PBEsol predicts that Zr3Mo2Si3 in P63/mcm has an average DOS within approximately ±0.4 eV of the Fermi level of 0.568 states/eV per atom.
PBEsol predicts that NbSiC2 in P3m1 has an average DOS within approximately ±0.4 eV of the Fermi level of 0.321 states/eV per atom.
PBE predicts that RuNi7Si4 in P-3m1 (at 5 GPa) has an average DOS within approximately ±0.4 eV of the Fermi level of 0.531 states/eV per atom.
PBE gives FeNiO2 in P3m1 (-3.6% biaxial strain in (0001), no Poisson relaxation) (remark: doubtful) an average DOS within approximately ±0.4 eV of the Fermi level of 0.953 states/eV per atom, a spin polarisation in the vicinity of the Fermi level of -44.92 % and a strain energy per atom of 38.23 meV atom⁻¹.
PBEsol gives TiTa2NbCo8 in R3m (+1.6% uniaxial strain parallel to [0001]) an average DOS within approximately ±0.4 eV of the Fermi level of 1.427 states/eV per atom, a spin polarisation in the vicinity of the Fermi level of -8.04 %, a maximum local spin moment of 0.277 μ_B, a strain energy per atom of 3.480 meV atom⁻¹ and a tension-positive uniaxial stress of 5.826 GPa.
PBEsol predicts that VCoSi in Pnma (+1% (001) biaxial strain) has an average DOS within approximately ±0.4 eV of the Fermi level of 0.810 states/eV per atom.
r²SCAN predicts that TiMn2 Laves phase (-1.5% (0001) biaxial strain) has an average DOS within approximately ±0.4 eV of the Fermi level of 1.188 states/eV per atom, a strain energy per atom of 6.517 meV atom⁻¹ and a mean in-plane stress (negative in compression) of -5.611 GPa.
LDA predicts that CoNi3Si8 in R-3m has an average DOS within approximately ±0.4 eV of the Fermi level of 0.210 states/eV per atom.
PBEsol gives Nb5Si3 in P63/mcm an average DOS within approximately ±0.4 eV of the Fermi level of 0.705 states/eV per atom.
vdW-DF-cx gives Mn2CoNiP2 in P21/m (shear strain of +4.5% between the [001] and [010] directions) an average DOS within approximately ±0.4 eV of the Fermi level of 0.602 states/eV per atom, a spin polarisation in the vicinity of the Fermi level of -38.42 % and a maximum local spin moment of 2.463 μ_B.
PBEsol predicts that Nb2Se5 in Pmmn has an average DOS within approximately ±0.4 eV of the Fermi level of 0.335 states/eV per atom.
r²SCAN gives RbAg4In6 in P-6m2 (at 4 GPa) an average DOS within approximately ±0.4 eV of the Fermi level of 0.291 states/eV per atom.
PBE gives Sb4Ga3BN8 in Pm an average DOS within approximately ±0.4 eV of the Fermi level of 0.204 states/eV per atom.
PBE+rVV10L gives δ-MoN in P63mc (+1% biaxial strain in the (0001) plane) (remark: doubtful: the average over energy may be far from the value at the Fermi level itself, and can even change the other way) an average DOS within approximately ±0.4 eV of the Fermi level of 0.400 states/eV per atom.
PBEsol gives TiMoN2 in P-6 (-0.5% uniaxial strain parallel to [1-100]) an average DOS within approximately ±0.4 eV of the Fermi level of 0.183 states/eV per atom, a strain energy per atom of 0.361 meV atom⁻¹ and a tension-positive uniaxial stress of -2.046 GPa.
PBE predicts that W2CO in Cc has an average DOS within approximately ±0.4 eV of the Fermi level of 0.423 states/eV per atom.